Simulation summary

Within r2SCAN+rVV10, Be2CON2 in Pmc21 is found to have a volume of 7 Å³/atom.
Within BEEF-vdW against the same mixture relaxed again, Sn4As2Se in R-3m (compare: mixture) (remark: relaxed again to a volume 9% larger than its try's) is found to have a BEEF-vdW energy relative to the mixture of competing phases of 10 meV per atom.
Sr2Al2Se5 in Pbca was studied in DFT-r2SCAN, where its magnetic moment per atom equals 0.0 Bohr magnetons per atom.
Be2B2O5 in Cmc21 was studied in DFT-r2SCAN, where its D_calc equals 3.08 g cm⁻³, its decomposition energy (negative if stable) equals 68 meV per atom and its cohesive energy per atom equals 6.46 eV atom⁻¹.
a CuGaO2(010) slab in Pna21 was studied in r2SCAN+U+rVV10, where its surface energy γ equals 1.3 J/m2.
Ru4B in Cm was studied in DFT-r2SCAN, where its D_calc equals 11.35 g cm⁻³, its decomposition energy (negative if stable) equals 48 meV per atom, its cohesive energy per atom equals 6.37 eV atom⁻¹ and its electronic DOS g(E_F) equals 0.60 per eV per atom.
Ca3WInAs5 in Cm was studied in DFT-r2SCAN, where its D_calc equals 5.29 g cm⁻³, its decomposition energy (negative if stable) equals 122 meV per atom, its cohesive energy per atom equals 3.85 eV atom⁻¹ and its electronic DOS g(E_F) equals 0.12 per eV per atom.
Within DFT-r2SCAN, Ta2MoN in P4/nmm is found to have a D_calc of 14.27 g cm⁻³, a decomposition energy (negative if stable) of 87 meV per atom, a cohesive energy per atom of 7.29 eV atom⁻¹ and an electronic DOS g(E_F) of 0.34 per eV per atom.